Computed values

Calculations on Sr₂ScO₂(AsO₄) in Cmc2₁, no. 36 with r²SCAN yield a theoretical min. direct gap of 3.66 eV.
Calculations on Gd₂CuCoO₆ in R3̄, no. 148 with r²SCAN+U yield a theoretical min. direct gap of 1.25 eV.
Calculations on CsRa₂LuS₄ in Cmmm, no. 65 with HSE06 yield a theoretical min. direct gap of 3.01 eV.
Calculations on NaMgAl(CN₂)F₄ in Pnma, no. 62 with HSE06 yield a theoretical min. direct gap of 5.81 eV.
With HSE06, we obtain for Li₂CaHfF₈ in I4̄, no. 82 a theoretical min. direct gap of 9.53 eV.
Calculations on AgZn2GaSe4 in I-4 with HSE06 yield a theoretical min. direct gap of 1.58 eV.
Calculations on K₂SrO₂ in Ibam, no. 72 with HSE06 yield a theoretical min. direct gap of 3.01 eV, a volumetric mass density of 2.87 g/cm^3 and an energy above the convex hull of competing phases of 92 meV/atom.
Calculations on Ba(ClO2)2 in C2 with r²SCAN yield a theoretical min. direct gap of 2.52 eV.